Calculated properties

Calculations on NaMgAs in P4/nmm (temperature: 300) with Boltzmann equation in PBEsol yield a mean κ_L at 300 K (BTE, PBEsol) of 2.29 W/mK, a smallest eigenvalue of κ_lat (PBEsol, phonon BTE, T = 300 K) of 1.45 W/mK, a lattice thermal conductivity anisotropy κ_max/κ_min at 300 K (PBEsol, BTE) of 1.88, an average phonon linewidth-to-frequency ratio at 300 K from the Boltzmann transport equation with PBEsol of 5.2 % and a coherence fraction κ_C/κ_L at 300 K (PBEsol, BTE) of 6 %.
With Boltzmann equation in PBEsol, we obtain for YCuSe2 (yttrium copper selenide) in #160 a mean κ_L at 300 K (BTE, PBEsol) of 2.04 W/mK.